DFT results

At the r2SCAN level, rock salt Al0.75Sc0.25N with compensating vacancies on 2.08% of the cation sites and compensating vacancies on 2.08% of the N sites (stress-free, Al35Sc12N47 SQS supercell, one configuration) shows a cell parameter a of 4.182 Å.
According to PBEsol, (Zn, Zr) co-doped layered hexagonal AlN with 16.7% Zn and 16.7% Zr on the cation sites, layers held flat (Al32Zn8Zr8N48 SQS supercell, one configuration, coherent with wurtzite (0001) at +3% biaxial strain) (remark: not checked against measurements) has a cell parameter a of 3.322 Å and a c-axis lattice parameter of 4.460 Å.
At the r2SCAN level, (Zn, Hf) co-doped layered hexagonal Al0.75Sc0.25N with 2.08% Zn and 2.08% Hf on the cation sites, layers held flat (stress-free, Al34Sc12HfZnN48 SQS supercell, one configuration) (remark: not checked against measurements) shows a cell parameter a of 3.408 Å and a c-axis lattice parameter of 4.287 Å.
At the HSE06 level, HfO2:Li (Pca2₁, 6.25% cation-site substitution, 4.69% of O sites vacant for charge balance) (stress-free, Hf30Li2O61 SQS supercell, one configuration) (remark: not checked against measurements) shows a cell parameter a of 5.209 Å, a lattice constant b of 5.044 Å and a c-axis lattice parameter of 5.090 Å.
At the LDA level, perovskite SrZrO3 with 6 Zr replaced by Hf in a supercell of 8 formula units (one quasi-random atomic arrangement, vanishing stress tensor, symmetry P21/m, pseudo-cubic axes a, b, c from shortest to longest) (remark: not checked against measurements) shows a lattice parameter along the a axis of 4.034 Å, a lattice parameter b of 4.045 Å, a c-axis lattice constant of 4.045 Å, a unit-cell volume per formula unit (V/Z) of 66.00 Å³, a mean metal–anion–metal bridging angle between octahedra of 155.2 degrees and a max(abs(α − 90°), abs(β − 90°), abs(γ − 90°)) of 0.5 degrees.
At the r2SCAN+rVV10 level, polar orthorhombic (Pca21) ZrO2 with Ga on 3.12% of the cation sites and V on 3.12% of the cation sites (stress-free, Zr30GaVO64 SQS supercell, one configuration) (remark: not checked against measurements) shows a cell parameter a of 5.288 Å, a lattice constant b of 5.047 Å and a c-axis lattice parameter of 5.073 Å.
According to r2SCAN, Be-Sn codoped zincblende AlN with 25% and 25% of the cations replaced, respectively (stress-free, Al24Be12Sn12N48 SQS supercell, one configuration) (remark: not checked against measurements) has a cell parameter a of 4.424 Å.
At the r2SCAN+rVV10 level, Na/F co-doped SrZrO3 perovskite (1 Na replacing Sr and 1 F replacing O per 8 f.u.) (min-energy config. found, stress = 0, SG Pm, axes apc ≤ bpc ≤ cpc) (remark: not checked against measurements) shows a lattice parameter along the a axis of 4.088 Å, a lattice parameter b of 4.095 Å, a c-axis lattice constant of 4.100 Å, a unit-cell volume per formula unit (V/Z) of 68.64 Å³, a mean metal–anion–metal bridging angle between octahedra of 155.2 degrees and a max(abs(α − 90°), abs(β − 90°), abs(γ − 90°)) of 0.4 degrees.
At the RPBE level, Ru (Fm-3m) (constant negative pressure, P = −2 GPa) shows a unit-cell edge length a of 3.838 Å.
According to LDA, (Ca, Hf) co-doped layered hexagonal AlN with 8.33% Ca and 8.33% Hf on the cation sites, layers held flat (Al40Ca4Hf4N48 SQS supercell, one configuration, coherent with wurtzite (0001) at +2% biaxial strain) (remark: not checked against measurements) has a cell parameter a of 3.249 Å and a c-axis lattice parameter of 4.381 Å.
At the r2SCAN+rVV10 level, rutile TiO2 with 4 Ti replaced by Sb, plus 1 Ti vacancy, per 12 formula units (lowest arrangement found, stress-free, space group Pmm2, the ideal rutile cell's axes a ≤ b) (remark: not checked against measurements; the rutile cell can't hold a distortion that may lower it) shows a lattice parameter along the a axis of 4.620 Å, a lattice parameter b of 4.620 Å, a c-axis lattice constant of 3.021 Å, a unit-cell volume per formula unit (V/Z) of 32.23 Å³ and a max(abs(α − 90°), abs(β − 90°), abs(γ − 90°)) of 0.2 degrees.
At the PBEsol level, perovskite SrHfO3 with 1 Bi for Sr and 1 K for Sr in 8 formula units (lowest arrangement found, stress-free, space group Pm, pseudocubic axes a ≤ b ≤ c) (remark: not checked against measurements) shows a lattice parameter along the a axis of 4.060 Å, a lattice parameter b of 4.073 Å, a c-axis lattice constant of 4.079 Å, a unit-cell volume per formula unit (V/Z) of 67.47 Å³, a mean metal–anion–metal bridging angle between octahedra of 156.2 degrees and a max(abs(α − 90°), abs(β − 90°), abs(γ − 90°)) of 0.5 degrees.
According to LDA, polar orthorhombic (Pca21) HfO2 with La on 6.25% of the cation sites and H on 3.12% of the anion sites (stress-free, one quasi-random Hf30La2O62H2 cell) (remark: not checked against measurements) has a cell parameter a of 5.204 Å, a lattice constant b of 5.008 Å and a c-axis lattice parameter of 5.034 Å.
At the PBEsol level, layered hexagonal ZnS alloyed with Cd (50% of the cation sublattice), flat layers imposed (stress-free, Zn24Cd24S48 SQS supercell, one configuration) (remark: not checked against measurements) shows a cell parameter a of 4.156 Å and a c-axis lattice parameter of 5.696 Å.
According to r2SCAN, (Ca, Ge) co-doped layered hexagonal GaN with 25% Ca and 25% Ge on the cation sites, layers held flat (stress-free, Ga24Ca12Ge12N48 SQS supercell, one configuration) (remark: not checked against measurements) has a cell parameter a of 3.491 Å and a c-axis lattice parameter of 4.704 Å.
According to PBEsol, Li-Hf codoped zincblende AlN with 8.33% and 16.7% of the cations replaced, respectively (stress-free, Al36Hf8Li4N48 SQS supercell, one configuration) (remark: not checked against measurements) has a cell parameter a of 4.484 Å.
At the PBEsol level, rs-Zn0.67Mg0.33O with 4.17% In and 2.08% charge-compensating vacancies on the cation sites (stress-free, Zn29Mg16In2O48 SQS supercell, one configuration) (remark: not checked against measurements) shows a cell parameter a of 4.265 Å.
According to PBEsol, wurtzite ZnO doped with 16.7% Mn on the cation sites (stress-free, Zn40Mn8O48 SQS supercell, one configuration) (remark: not checked against measurements) has a cell parameter a of 3.245 Å and a c-axis lattice parameter of 5.244 Å.
At the r2SCAN+rVV10 level, (Ca, Zr) co-doped layered hexagonal GaN with 16.7% Ca and 16.7% Zr on the cation sites, layers held flat (Ga32Ca8Zr8N48 SQS supercell, one configuration, coherent with wurtzite (0001) at 0% biaxial strain) (remark: not checked against measurements) shows a cell parameter a of 3.356 Å and a c-axis lattice parameter of 5.027 Å.
According to r2SCAN, Be-Sn codoped zincblende GaN with 12.5% and 12.5% of the cations replaced, respectively (stress-free, Ga36Be6Sn6N48 SQS supercell, one configuration) (remark: not checked against measurements) has a cell parameter a of 4.494 Å.
At the LDA level, Ca-site co-substituted CaTiO3 perovskite (1 La + 1 Na, 8-f.u. cell) (min-energy config. found, stress = 0, SG Pm, axes apc ≤ bpc ≤ cpc) (remark: not checked against measurements) shows a lattice parameter along the a axis of 3.776 Å, a lattice parameter b of 3.783 Å, a c-axis lattice constant of 3.784 Å and a unit-cell volume per formula unit (V/Z) of 54.04 Å³.
At the r2SCAN+rVV10 level, perovskite BaZrO3 with 2 In for Zr and 1 O vacancy in 8 formula units (lowest arrangement found, stress-free, space group Pmm2, pseudocubic axes a ≤ b ≤ c) (remark: not checked against measurements; its symmetry isn't settled) shows a lattice parameter along the a axis of 4.188 Å, a lattice parameter b of 4.192 Å, a c-axis lattice constant of 4.199 Å, a unit-cell volume per formula unit (V/Z) of 73.71 Å³ and a mean metal–anion–metal bridging angle between octahedra of 173.6 degrees.
According to PBEsol, SiC (F-43m) (P = 8 GPa, hydrostatic and constant) has a unit-cell edge length a of 4.310 Å. In experiments on SiC (3C, F-43m) at ambient pressure, a = 4.36 Å (298 K).
According to PBEsol, Ca2Pt2Cd (Immm) has a unit-cell edge length a of 4.4335 Å, a lattice parameter b of 5.795 Å and a c-axis lattice parameter of 8.4614 Å.